First-principles data

## Co₂Ir₂Sb₄TeSe₃ (space group P1)
GGA-PBEsol results
G_H: 83.49 GPa
E_VRH: 206.5 GPa
largest normal-mode wavenumber at the simulation cell's Brillouin-zone center: 281.6 cm⁻¹
alloy formation enthalpy from the R3 parent compounds Ir₄Sb₄TeSe₃ and Co₄Sb₄TeSe₃: 3.978 meV per atom
ν_H: 0.237
longitudinal wave velocity of the polycrystalline aggregate: 4.971 km s⁻¹

## In4Ga3AlSb8 (space group P-4m2)
PET-OMat-S (machine-learned potential) results
G_H: 21.38 GPa
E_VRH: 54.42 GPa
elastic constant C11: 72.72 GPa
elastic constant C12: 17.12 GPa
elastic constant C13: 30.52 GPa
elastic constant C33: 57.43 GPa

## Cd3Mg3S2Se4 (space group P-3m1)
PET-OMat-S (machine-learned potential) results
G_H: 35.66 GPa
E_VRH: 90.35 GPa
elastic constant C11: 112.8 GPa
elastic constant C12: 39.88 GPa
elastic constant C13: 40.79 GPa
elastic constant C33: 112.5 GPa

## Al₂Ga₂TeSe₂S (space group Pm)
PET-MAD-S 1.6+D3(BJ) (machine-learned potential) results
G_H: 17.69 GPa
E_VRH: 44.14 GPa
largest normal-mode wavenumber at the simulation cell's Brillouin-zone center: 403.3 cm⁻¹
alloy formation enthalpy from the Pm parent compounds Ga₄TeSe₂S and Al₄TeSe₂S: -27.88 meV per atom
ν_H: 0.247

## RbKNa₂SeS (space group Imm2)
SevenNet-0 (machine-learned potential) results
G_H: 9.64 GPa
E_VRH: 24.82 GPa
largest normal-mode wavenumber at the simulation cell's Brillouin-zone center: 195.7 cm⁻¹
alloy formation enthalpy from the P4mm parent compounds RbKNa₂Se₂ and RbKNa₂S₂: 3.002 meV per atom
ν_H: 0.287
longitudinal wave velocity of the polycrystalline aggregate: 3.494 km s⁻¹

## MnCdCl₂ (space group C2/m)
r2SCAN meta-GGA results
G_H: 5.69 GPa
E_VRH: 14.55 GPa
largest normal-mode wavenumber at the simulation cell's Brillouin-zone center: 265.1 cm⁻¹
maximum atom-resolved spin moment: 4.540 μ_B
ν_H: 0.279
longitudinal wave velocity of the polycrystalline aggregate: 2.261 km s⁻¹

## Nb₂CSi (space group Pmm2)
PET-MAD-S 1.6 (machine-learned potential) results
G_H: 54.34 GPa
E_VRH: 148.3 GPa
ν_H: 0.364
longitudinal wave velocity of the polycrystalline aggregate: 6.260 km s⁻¹
isotropic aggregate V_S: 2.894 km s⁻¹
θ_D^el: 398.4 K

## Cd₂HgSeTe₂ (space group Cm)
PET-MAD-S 1.6 (machine-learned potential) results
G_H: 12.67 GPa
E_VRH: 34.44 GPa
ν_H: 0.359
longitudinal wave velocity of the polycrystalline aggregate: 3.016 km s⁻¹
isotropic aggregate V_S: 1.414 km s⁻¹
θ_D^el: 147.5 K

## BaRaPd₂O₆ (space group P3m1)
PET-MAD-S 1.6 (machine-learned potential) results
G_H: 29.71 GPa
E_VRH: 78.49 GPa
elastic constant C11: 127.3 GPa
elastic constant C12: 46.27 GPa
elastic constant C13: 24.48 GPa
elastic constant C33: 223.5 GPa

## NaLiZnSiSe₄ (space group Pc)
GGA-PBEsol results
G_H: 11.38 GPa
E_VRH: 30.72 GPa
ν_H: 0.350
longitudinal wave velocity of the polycrystalline aggregate: 3.639 km s⁻¹
isotropic aggregate V_S: 1.749 km s⁻¹

## ordered Ta₀.₈Nb₀.₂W (space group P4/mmm)
PET-OMAD-S (machine-learned potential) results
G_H: 59.76 GPa
E_VRH: 164.9 GPa
elastic constant C11: 307.6 GPa
elastic constant C12: 190.0 GPa
elastic constant C13: 189.9 GPa
elastic constant C33: 309.2 GPa

## MgCd₂S₂Se (space group I4̄m2)
PET-OMAD-S (machine-learned potential) results
G_H: 15.91 GPa
E_VRH: 43.56 GPa
elastic constant C11: 82.96 GPa
elastic constant C12: 36.09 GPa
elastic constant C13: 49.28 GPa
elastic constant C33: 64.11 GPa

## WRu4Al3 (space group P4/mmm)
PET-OMat-S (machine-learned potential) results
G_H: 116.4 GPa
E_VRH: 298.4 GPa
elastic constant C11: 385.2 GPa
elastic constant C12: 154.7 GPa
elastic constant C13: 144.5 GPa
elastic constant C33: 390.9 GPa

## P₂Se₃ (space group P2₁/m)
PET-OMAD-S (machine-learned potential) results
G_H: 14.62 GPa
E_VRH: 34.80 GPa
ν_H: 0.190
longitudinal wave velocity of the polycrystalline aggregate: 2.865 km s⁻¹
isotropic aggregate V_S: 1.772 km s⁻¹
θ_D^el: 209.8 K

## AgSn₂Sb (space group R3̄m)
PET-OMat-S (machine-learned potential) results
G_H: 16.74 GPa
E_VRH: 44.50 GPa
elastic constant C11: 68.28 GPa
elastic constant C12: 28.89 GPa
elastic constant C13: 35.50 GPa
elastic constant C33: 55.66 GPa

## SrMg₂Sn₂ (space group I4/mmm)
PET-OMAD-S (machine-learned potential) results
G_H: 19.87 GPa
E_VRH: 50.94 GPa
elastic constant C11: 68.07 GPa
elastic constant C12: 18.15 GPa
elastic constant C13: 26.94 GPa
elastic constant C33: 71.47 GPa